Simulation summary

Calculations on tetragonal ordered ZnS₀.₈Te₀.₂ in I-4m2, no. 119 with SevenNet-0 (machine-learned potential) yield a compression modulus of 64 GPa.
With hybrid DFT (HSE06), we obtain for tetragonal Sc₂Ba₂P₂C in I4/mmm, no. 139 a calculated band-gap energy of 0.00 eV.
With evGW@r²SCAN, we obtain for monoclinic PtTeBr₂ in P2₁/m, no. 11 a calculated band-gap energy of 2.24 eV.
With rVV10, we obtain for rhombohedral SnGeBi₂Te₅ in R3m, no. 160 a VRH shear modulus G of 13.00 GPa, an isotropic Young's modulus in the Voigt–Reuss–Hill (VRH) scheme of 34.16 GPa, an elastic constant C11 of 57.88 GPa, an elastic constant C12 of 22.19 GPa and an elastic constant C13 of 20.00 GPa.
With r²SCAN+D3(BJ), we obtain for triclinic H₂InBr₅ in P1, no. 1 (remark: without LO-TO splitting) an ω_max(Γ) of 2385 1/cm.
Calculations on Mg2ZnO3 in I4/mmm (+1.6% uniaxial strain along [001]) with DFT (PBEsol) yield an average volume per atom of 9.6 Å³/atom.
Calculations on rhombohedral ordered Sc₀.₅Al₀.₅N in R-3m, no. 166 with HSEsol yield a calculated band-gap energy of 1.50 eV.
With SevenNet-0 (machine-learned potential), we obtain for orthorhombic CuLa in Cmcm, no. 63 (remark: doubtful: it relaxed to a cell whose proportions differ from the given one's by over 8%) a frequency of the lowest Γ-point optical mode (negative values denote imaginary frequencies) of 51.31 1/cm.